Simulation summary

Compound	Space group	System	Theory	Remark	Result
4H-SiC	-	S_C-B_C complex, 4H polytype, charge 0, spin 1/2, on the hexagonal site of C and the quasi-cubic site of C, about C1 symmetry, nucleus: Si with 3 C at 1.84 Å and 1 S at 2.28 Å, with the most spin	DD-PBE0 on HSE06 geometries	probably depends on the cell's size	N↑ − N↓ in the atom's Voronoi cell 0.206 electrons
m-HfO2	-	Sr_Hf defect, charge -1, spin 1/2, about C1 symmetry, nucleus: Hf with 7 O at 2.02 to 2.43 Å, 2.02 Å from the atom with the most spin	PBEsol on HSE06 geometries	this charge is never the stable one	N↑ − N↓ in the atom's Voronoi cell -0.011 electrons
GaAs	-	Vac_Ga-S_As complex, charge 0, spin 1, about Cs symmetry, nucleus: Ga with 4 As at 2.44 to 2.47 Å, 2.44 Å from the atom with the most spin, mean of 2 alike	DFT-HSE06	the ground state is unsure	N↑ − N↓ in the atom's Voronoi cell 0.012 electrons; integrated s spin density inside the atomic PAW sphere -0.003 electrons; spin-up minus spin-down p occupation in the atom's PAW sphere 0.003 electrons; d-orbital spin population in the atom's PAW sphere 0.007 electrons
tetragonal rutile SnO2	-	Zn_Sn defect, charge 0, spin 1, about C2v symmetry, nucleus: Sn with 6 O at 2.03 to 2.08 Å, 3.59 Å from the atom with the most spin, mean of 4 alike	DD-PBE0 on HSE06 geometries	a lower, rearranged state exists	N↑ − N↓ in the atom's Voronoi cell -0.001 electrons
diamond cubic Si	Fd-3m	S on Si's site next to Te on Si's site, charge +1, spin 1/2, about Cs symmetry, nucleus: Si with 4 Si at 2.35 to 2.37 Å, 5.87 Å from the atom with the most spin, mean of 2 alike	PBEsol on HSE06 geometries	probably depends on the cell's size; sensitive to the k-mesh	N↑ − N↓ in the atom's Voronoi cell 0.007 electrons
Ge	-	Vac_Ge-In_Ge complex, at the measured lattice, charge 0, spin 1/2, about C2h symmetry, nucleus: Ge with 3 Ge at 2.46 to 2.50 Å and 1 In at 2.87 Å, with the most spin, mean of 2 alike	r2SCAN on HSE06 geometries	probably depends on the cell's size; sensitive to the k-mesh	N↑ − N↓ in the atom's Voronoi cell 0.132 electrons
HfSiO4	I41/amd, no. 141	Vac_Hf-P_Si complex, charge 0, spin 1/2, about C1 symmetry, nucleus: Si with 4 O at 1.61 to 1.70 Å, 1.7 Å from the atom with the most spin	PBEsol on HSE06 geometries	this charge is never the stable one	N↑ − N↓ in the atom's Voronoi cell -0.005 electrons
cubic Y2O3	Ia-3, no. 206	Bi_Y defect, charge +1, spin 1/2, on the Y site with 6 O at a mean 2.28 Å, about S6 symmetry, nucleus: Y with 6 O at 2.28 to 2.30 Å, 5.31 Å from the atom with the most spin, mean of 6 alike	PBEsol on HSE06 geometries	this charge is never the stable one	N↑ − N↓ in the atom's Voronoi cell 0.001 electrons
monoclinic ZrO2	P21/c, no. 14	Os_Zr defect, charge +2, spin 1, about C1 symmetry, nucleus: Os with 7 O at 1.88 to 2.10 Å, part of the defect and with the most spin	DFT-HSE06	-	N↑ − N↓ in the atom's Voronoi cell 1.353 electrons; integrated s spin density inside the atomic PAW sphere 0.070 electrons; spin-up minus spin-down p occupation in the atom's PAW sphere 0.014 electrons; d-orbital spin population in the atom's PAW sphere 1.350 electrons; Nf↑ − Nf↓ in the atom's PAW sphere -0.012 electrons
HfZrO4	Pc, no. 7	Al_Hf-Al_Hf complex, polar orthorhombic phase, Hf and Zr in alternate (001) planes, charge -1, spin 1/2, about C1 symmetry, nucleus: Hf with 7 O at 2.05 to 2.31 Å, 3.61 Å from the atom with the most spin	DD-PBE0 on HSE06 geometries	this charge is never the stable one	N↑ − N↓ in the atom's Voronoi cell 0.001 electrons
α-quartz SiO2	-	S_O-N_O complex, charge 0, spin 1/2, about C1 symmetry, nucleus: Si with 2 O at 1.61 to 1.62 Å, 1 N at 1.68 Å and 1 S at 2.09 Å, 1.68 Å from the atom with the most spin	DD-PBE0 on HSE06 geometries	-	N↑ − N↓ in the atom's Voronoi cell -0.003 electrons